DFT results

Q: What does HSE06 hybrid DFT give for the (010) Sc3NO3 surface [P21/m, #11] (slab thickness = 6.3 Å)?
A: The computed E_g (direct) is 3.981 eV.

Task: estimate the DFT (PBEsol) result for Sr4Li4Cu3AgO8 [Pm].
Answer: excess enthalpy over a mechanical mixture of P-4m2 SrLiCuO2 and P-4m2 SrLiAgO2 -8.303 meV per atom and directionally averaged hole effective mass (harmonic mean) 1.000 m_e

Q: What does r2SCAN meta-GGA give for the (100) TaNb2Ge2 surface [P4/mbm, #127] (slab thickness = 3.4 Å)?
A: The DOS within ~0.2 eV of E_F is 0.928 states/eV per atom.

Task: estimate the PET-OMat-S (machine-learned potential) result for the (100) MgZnSe2 surface [Pna21, #33] (slab thickness = 10.6 Å).
Answer: surface energy γ 0.33 J m⁻²

Q: What does HSEsol give for a slab model of the (100) surface of CaPd4In2 (about 12 Å thick, orientation given in the ordered crystal's axes, with magnesium in place of the outermost calcium)?
A: The vacuum work function is 4.25 eV.

Q: What does DFT (PBEsol) give for the (100) BaMg2AgZn surface [I4mm, #107] (slab thickness = 6.8 Å) (remark: doubtful)?
A: The DOS within ~0.2 eV of E_F is 0.772 states/eV per atom.

Task: estimate the r2SCAN meta-GGA result for neutral interstitial Cr in CrSnO2 [P63/mmc, #194] (pure-element reservoirs, 32-atom supercell).
Answer: defect formation energy 2.94 eV

Q: What does DFT (PBEsol) give for CsRb3Ba4As2Sb2 [I4mm]?
A: The computed VBM–CBM gap is 0.76 eV.

Q: What does r2SCAN+rVV10 give for CrRh [P4/mmm, #123] (remark: doubtful: it includes the strain energy of another functional's geometry)?
A: The formation energy per atom is 0.12 eV atom⁻¹.

Task: estimate the BEEF-vdW result for Ga at the In position in Bi3InSe6 [Cmc21, #36] (1 out of 4) (remark: doubtful: it includes the strain energy of another functional's geometry).
Answer: energy of substitution -0.25 eV

Q: What does r2SCAN meta-GGA give for a neutral Ag-on-Ga antisite (5-fold site) in Sr2AgZn4Ga3 [P-4m2] (30-atom cell)?
A: The mean radial displacement of the defect's first coordination shell (positive outward) is 0.110 angstrom and the largest displacement of a host atom is 0.186 angstrom.

Q: What does r2SCAN+SOC give for the (100) surface of KPdH [Cmcm] (13.6 Å film) (remark: doubtful: it includes the strain energy of another functional's geometry)?
A: The surface energy γ is 0.34 J m⁻².

Task: estimate the MS-PBEl result for a neutral missing Rb atom in RbCuCl3 (rubidium copper trichloride) [I4/mmm, #139] (40-atom supercell) (remark: doubtful).
Answer: largest local magnetic moment (spin contribution) 0.317 Bohr magnetons

Task: estimate the r2SCAN meta-GGA result for a neutral Ta vacancy in Ta2CrFe [Fm-3m] (32-atom cell).
Answer: DOS within ~0.4 eV of E_F 0.868 states/eV per atom, DOS spin polarization near E_F -21.22 % and largest local magnetic moment (spin contribution) 2.393 Bohr magnetons

Task: estimate the PET-OMat-S (machine-learned potential) result for Mg5Sn2 [Ibam, #72] (remark: without LO-TO splitting).
Answer: highest-frequency Γ mode without LO–TO splitting 258 cm-1

Q: What does r2SCAN+rVV10 give for As at the Si position in Ge11Si [C2, #5] (1 out of 4) (remark: doubtful)?
A: The energy of substitution is 0.48 eV.

Q: What does r2SCAN+SOC give for the (100) IrCuB surface [Fdd2, #43] (slab thickness = 8.6 Å)?
A: The DOS within ~0.2 eV of E_F is 0.343 states/eV per atom.

Q: What does vdW-DF-cx give for a two-dimensional structure of TaMo2S6 [Cm, #8] (1L nanosheet)?
A: The vacuum work function is 5.79 eV.

Experiment gives undoped TiO2 (rutile, P42/mnm) a band gap of 3.0 eV (direct).
Task: estimate the SOGGA result for Pt substituting for Ti in rutile TiO2 [P42/mnm] (1 in 8).
Answer: computed largest energy gap near the Fermi level 0.910 eV and computed E_LUMO − E_HOMO 0.910 eV

Task: estimate the LDA+U result for a neutral missing F atom (next to 2 Ni) in a sheet of NiBi2F8 (33-atom supercell) (remark: doubtful).
Answer: IP 5.28 eV

Q: What does HSE06 hybrid DFT give for the (110) Rb2Te5 surface [C2/m, #12] (slab thickness = 6.7 Å)?
A: The computed E_g (direct) is 1.774 eV.

Task: estimate the HSE06 hybrid DFT result for the (100) BaMgO2 surface [P4/nmm, #129] (slab thickness = 7.8 Å).
Answer: electron affinity (EA) 1.04 eV

Q: What does DFT (PBEsol) give for a slab model of the (110) surface of WTiO4 (~7 Å thick ({100} of the parent tetragonal lattice))?
A: The lattice parameter along the a axis is 5.738 angstrom, the b is 9.497 angstrom, the mean distance to the closest neighbouring atom is 1.869 angstrom and the vertical distance between the top and bottom atoms is 6.906 angstrom.

Task: estimate the r2SCAN meta-GGA result for Bi substituting for Si in Mg2SiTe4 [I-42m] (1 in 8).
Answer: energy of substitution 0.91 eV